Calculated properties

- 3R-MoS2, free-standing 2D crystal, 2 layers: LDA electron effective mass 0.44 m_e
- NaLiH4N2 (Fdd2): r²SCAN electron effective mass 0.48 m_e
- SnSi2O6 (No. 5): LDA electron effective mass 0.54 m_e
- Rb2Pb2Cl3IBr2 (No. 25): r²SCAN electron effective mass 0.25 m_e
- BiSbSe2Te (No. 12), free-standing 2D crystal, 1 layer: PBEsol+D3 electron effective mass 0.10 m_e
- CsYHgS3 (No. 63): PBEsol electron effective mass 0.31 m_e
- InGa2Sb3 (Cm): r²SCAN (remark: doubtful: the gap is so narrow that the bands may be inverted) electron effective mass 0.02 m_e
- Hf2ZrS6 (No. 12): LDA (remark: doubtful) electron effective mass 0.54 m_e